Compound  Case  Theory  Minimum Ru-Si internuclear distance [Å]  Minimum Ru-Ni internuclear distance [Å]  Bader partial charge on the Ru solute [e]  Extra boundary-normal displacement of the grains compared with the clean boundary (positive = expansion) [Å]
Ru on the Si site at the (110) twin boundary in MnP-type NiSi  2.94 solute atoms/nm²  DFT-r2SCAN  2.31  2.55  -0.49  0.02